Calculated properties

PET-MAD-S 1.6 (machine-learned potential) run on barium strontium aluminum germanide (BaSrAl4Ge4) [Cmmm] (remark: doubtful: it relaxed to a cell whose proportions differ from the given one's by over 8%) finished: G_VRH = 21.53 GPa, VRH Young's modulus = 56.21 GPa, highest Gamma-point phonon wavenumber of the calculated cell = 344.9 cm⁻¹, Hill-averaged Poisson ratio = 0.305, longitudinal acoustic velocity (polycrystalline average) = 4.127 km s⁻¹, vt (polycrystal) = 2.186 km s⁻¹
MACE-MPA-0 (machine-learned potential) run on MoRhPt [I4mm] finished: G_VRH = 121.0 GPa, VRH Young's modulus = 314.1 GPa, elastic constant C11 = 439.2 GPa, elastic constant C12 = 144.4 GPa, elastic constant C13 = 187.4 GPa, elastic constant C33 = 410.4 GPa
PET-MAD-S 1.6 (machine-learned potential) run on Sc6Bi2SbSe3 [C2/m] finished: G_VRH = 40.83 GPa, VRH Young's modulus = 101.3 GPa, highest Gamma-point phonon wavenumber of the calculated cell = 216.5 cm⁻¹, mixing enthalpy with respect to R-3m Sc2BiSe and R-3m Sc2SbSe = 4.854 meV/atom, Hill-averaged Poisson ratio = 0.240, longitudinal acoustic velocity (polycrystalline average) = 4.383 km s⁻¹
SevenNet-0+D3(BJ) (machine-learned potential) run on TeP2O6Cl2 [P-3] finished: G_VRH = 7.53 GPa, VRH Young's modulus = 17.53 GPa, elastic constant C11 = 23.37 GPa, elastic constant C12 = 0.95 GPa, elastic constant C13 = 4.74 GPa, elastic constant C33 = 12.55 GPa
MACE-MPA-0 (machine-learned potential) run on In4Se3S2 [C2/m] finished: G_VRH = 19.29 GPa, VRH Young's modulus = 49.55 GPa, Hill-averaged Poisson ratio = 0.284
SevenNet-l3i5 (machine-learned potential) run on intermetallic HfIn2 [I4_1/amd] finished: G_VRH = 19.06 GPa, VRH Young's modulus = 53.21 GPa, elastic constant C11 = 101.3 GPa, elastic constant C12 = 79.16 GPa, elastic constant C13 = 77.64 GPa, elastic constant C33 = 96.47 GPa
SevenNet-l3i5+D3(BJ) (machine-learned potential) run on barium strontium gold oxide (Ba4SrAu2O8) [I4/mmm] finished: G_VRH = 31.25 GPa, VRH Young's modulus = 82.74 GPa, elastic constant C11 = 111.2 GPa, elastic constant C12 = 89.47 GPa, elastic constant C13 = 36.58 GPa, elastic constant C33 = 156.8 GPa
PET-OMat-S (machine-learned potential) run on Pt4Ni3Ga [I4/mmm] finished: G_VRH = 72.43 GPa, VRH Young's modulus = 194.6 GPa, elastic constant C11 = 284.8 GPa, elastic constant C12 = 171.8 GPa, elastic constant C13 = 176.2 GPa, elastic constant C33 = 251.5 GPa
PET-OMAD-S (machine-learned potential) run on intermetallic AuCuSn2 [P-3m1] finished: G_VRH = 28.31 GPa, VRH Young's modulus = 76.30 GPa, elastic constant C11 = 110.7 GPa, elastic constant C12 = 71.72 GPa, elastic constant C13 = 60.07 GPa, elastic constant C33 = 148.9 GPa
SevenNet-0 (machine-learned potential) run on GeHfO3 [R3m] finished: G_VRH = 44.68 GPa, VRH Young's modulus = 118.0 GPa, elastic constant C11 = 203.8 GPa, elastic constant C12 = 106.3 GPa, elastic constant C13 = 67.49 GPa, elastic constant C33 = 134.9 GPa
PET-OMAD-S+D3(BJ) (machine-learned potential) run on SrMg5Te2Se4 [C2] finished: G_VRH = 35.97 GPa, VRH Young's modulus = 89.49 GPa, highest Gamma-point phonon wavenumber of the calculated cell = 301.0 cm⁻¹, mixing enthalpy with respect to C2/m SrMg5Te6 and C2/m SrMg5Se6 = 19.43 meV/atom, Hill-averaged Poisson ratio = 0.244, longitudinal acoustic velocity (polycrystalline average) = 4.713 km s⁻¹
SevenNet-0+D3(BJ) (machine-learned potential) run on S [C2/c] finished: G_VRH = 3.52 GPa, VRH Young's modulus = 9.57 GPa, Hill-averaged Poisson ratio = 0.361; vs experiment: S (Fddd): Young's modulus = 19.4 GPa; S (amorphous, glassy): shear modulus = 2.1 GPa (273 K), Poisson's ratio = 0.379 (273 K)